Simulation summary

[r²SCAN molecular dynamics] hydroxylated monoclinic HfO2(-111), with 2.3 terminal OH, 2.3 bridging OH and 2.3 H2O per nm², recoil ejection of OH from the surface, kick along the outward normal to the group OH as a whole, which has 1 O-Hf bond to the surface and whose O lies 0.56 Å below the highest atom, 1.31 nm² cell at 0 K (remark: not checked against measurements; the fragment may still share charge with the slab where its flight was stopped): estimated outward translational kinetic energy of emitted OH far from the surface, given a recoil of 8.088 eV = 0.41 eV